First-principles data

chalcopyrite GaAlAs2 (I-42d), (110) surface, ending in GaAlAs2 over GaAlAs2 | r2SCAN | outer atoms move out from slab middle (As): 0.22 Å | outer atoms move out from slab middle (Ga): -0.45 Å | outer atoms move out from slab middle (Al): -0.46 Å